Calculated properties

monoclinic HfO2 (P21/c), Si on Hf's site next to Zr on Hf's site, charge +1, spin 1/2, about C1 symmetry, nucleus: Hf with 7 O at 2.02 to 2.27 Å, 2.15 Å from the atom with the most spin by DD-PBE0 on HSE06 geometries -> net spin on the atom (in its Voronoi cell) -0.002 electrons
ordered Hf0.5Zr0.5O2 (Pc), Cr substitutional on Hf (Cr(Hf)), polar orthorhombic phase, Hf and Zr in alternate (001) planes, charge -1, spin 3/2, about C1 symmetry, nucleus: Hf with 7 O at 2.04 to 2.26 Å, 3.43 Å from the atom with the most spin by r²SCAN on HSE06 geometries -> net spin on the atom (in its Voronoi cell) 0.002 electrons
monoclinic ZrO2 (P21/c), pair made of a Mg substitutional on Zr and a F substitutional on O (Mg(Zr)–F(O)), charge 0, spin 1/2, on the O site with 3 Zr at a mean 2.09 Å, about C1 symmetry, nucleus: F with 1 Mg at 2.06 Å and 2 Zr at 2.16 to 2.26 Å, part of the defect, 2.74 Å from the atom with the most spin by PBEsol on HSE06 geometries (remark: this charge is never the stable one) -> net spin on the atom (in its Voronoi cell) 0.002 electrons
4H-SiC, pair made of a P substitutional on C and a F substitutional on C (P(C)–F(C)), 4H polytype, charge +1, spin 1/2, on the quasi-cubic site of C and the quasi-cubic site of C, about C1 symmetry, nucleus: Si with 4 C at 1.87 to 1.90 Å, 2.98 Å from the atom with the most spin by PBEsol on HSE06 geometries -> net spin on the atom (in its Voronoi cell) 0.017 electrons
Si, pair made of the vanadium interstitial and Au on a lattice site, charge -1, spin 3/2, about C3v symmetry, nucleus: Si with 4 Si at 2.35 to 2.36 Å, 6.09 Å from the atom with the most spin, mean of 6 alike by PBEsol on HSE06 geometries (remark: sensitive to the k-mesh) -> net spin on the atom (in its Voronoi cell) -0.002 electrons
cubic Y2O3 (Ia-3), pair made of a Si substitutional on Y and a N substitutional on O (Si(Y)–N(O)), charge -1, spin 1/2, on the Y site with 6 O at a mean 2.28 Å, about C1 symmetry, nucleus: Y with 6 O at 2.19 to 2.62 Å, with the most spin by HSE06 (remark: this charge is never the stable one) -> net spin on the atom (in its Voronoi cell) 0.232 electrons, net s spin on the atom (in its PAW sphere) 0.017 electrons, net p spin on the atom (in its PAW sphere) 0.036 electrons, net d spin on the atom (in its PAW sphere) 0.099 electrons, net f spin on the atom (in its PAW sphere) 0.002 electrons
cubic C (Fd-3m), Y on a lattice site (Y(C)), charge 0, spin 1/2, about Cs symmetry, nucleus: Y with 12 C at 1.94 to 2.65 Å, part of the defect, 1.94 Å from the atom with the most spin by DD-PBE0 on HSE06 geometries -> net spin on the atom (in its Voronoi cell) 0.119 electrons
Ge, pair made of N on a lattice site and C on a lattice site (N(Ge)–C(Ge)), at the measured lattice, charge 0, spin 1/2, about C3v symmetry, nucleus: Ge with 4 Ge at 2.44 to 2.45 Å, 6.4 Å from the atom with the most spin, mean of 3 alike by r²SCAN on HSE06 geometries -> net spin on the atom (in its Voronoi cell) 0.008 electrons
hexagonal La2O3 (P-3m1), Co on La's site, charge +3, spin 5/2, about Cs symmetry, nucleus: La with 7 O at 2.34 to 2.72 Å, 3.99 Å from the atom with the most spin, mean of 2 alike by DD-PBE0 on HSE06 geometries (remark: a lower, rearranged state exists) -> net spin on the atom (in its Voronoi cell) 0.005 electrons
rutile SnO2, Cr substitutional on Sn (Cr(Sn)), charge +2, spin 1, about C2v symmetry, nucleus: Sn with 6 O at 2.05 to 2.16 Å, 3.73 Å from the atom with the most spin, mean of 4 alike by PBEsol on HSE06 geometries -> net spin on the atom (in its Voronoi cell) 0.002 electrons
sinoite (Si2N2O), vanadium substitutional on Si, charge -2, spin 3/2, about C1 symmetry, nucleus: Si with 1 O at 1.63 Å and 3 N at 1.63 to 1.75 Å, 3.06 Å from the atom with the most spin by DD-PBE0 on HSE06 geometries -> net spin on the atom (in its Voronoi cell) 0.014 electrons
Ga1 P1, W substitutional on Ga (W(Ga)), charge +1, spin 1, about Td symmetry, nucleus: P with 1 W at 2.36 Å and 3 Ga at 2.40 Å, 2.36 Å from the atom with the most spin, mean of 4 alike by r²SCAN on HSE06 geometries -> net spin on the atom (in its Voronoi cell) 0.023 electrons
bixbyite In2O3 (Ia-3), Ga on In's site next to interstitial F, charge 0, spin 1/2, on the In site with 6 O at a mean 2.18 Å, about C1 symmetry, nucleus: F with 2 In at 2.11 to 2.14 Å and 1 O at 2.34 Å, part of the defect, 2.34 Å from the atom with the most spin by PBEsol on HSE06 geometries -> net spin on the atom (in its Voronoi cell) 0.070 electrons
HfSiO4 (I41/amd), P on Si's site next to a vacancy of O, charge 0, spin 1/2, about Cs symmetry, nucleus: Si with 4 O at 1.62 to 1.63 Å, 3.59 Å from the atom with the most spin by HSE06 (remark: this charge is never the stable one) -> net spin on the atom (in its Voronoi cell) 0.009 electrons, net s spin on the atom (in its PAW sphere) 0.004 electrons, net p spin on the atom (in its PAW sphere) 0.002 electrons, net d spin on the atom (in its PAW sphere) 0.002 electrons
β-Si3N4, pair made of a Si-on-N antisite defect and a Mg substitutional on Si (Si(N)–Mg(Si)), charge 0, spin 1/2, on the N site with 3 Si at a mean 1.73 Å, about Cs symmetry, nucleus: Si with 3 N at 1.74 to 1.77 Å and 1 Mg at 2.45 Å, 3.11 Å from the atom with the most spin by HSE06 -> net spin on the atom (in its Voronoi cell) 0.261 electrons, net s spin on the atom (in its PAW sphere) 0.059 electrons, net p spin on the atom (in its PAW sphere) 0.096 electrons, net d spin on the atom (in its PAW sphere) 0.008 electrons
Ga1 N1, pair made of a Mn substitutional on Ga and a F substitutional on N (Mn(Ga)–F(N)), charge +1, spin 5/2, about Cs symmetry, nucleus: Ga with 4 N at 1.90 to 1.97 Å, 3.2 Å from the atom with the most spin, mean of 2 alike by DD-PBE0 on HSE06 geometries -> net spin on the atom (in its Voronoi cell) 0.012 electrons
zinc-blende GaAs (F-43m), B on Ga's site next to interstitial H, charge 0, spin 1/2, about C3v symmetry, nucleus: Ga with 4 As at 2.45 to 2.46 Å, 10.49 Å from the atom with the most spin, mean of 3 alike by DD-PBE0 on HSE06 geometries -> net spin on the atom (in its Voronoi cell) 0.002 electrons
zinc blende Si0.5Ge0.5, Se substitutional on Si (Se(Si)), an ordered alloy, charge +1, spin 1/2, about Td symmetry, nucleus: Ge with 4 Si at 2.40 Å, 7.69 Å from the atom with the most spin, mean of 12 alike by DD-PBE0 on HSE06 geometries -> net spin on the atom (in its Voronoi cell) 0.004 electrons
α-Al2O3 (R-3c), Y on Al's site next to Y on Al's site, charge +1, spin 1/2, about C1 symmetry, nucleus: Y with 9 O at 2.03 to 2.88 Å, part of the defect, 2.51 Å from the atom with the most spin by r²SCAN on HSE06 geometries -> net spin on the atom (in its Voronoi cell) -0.004 electrons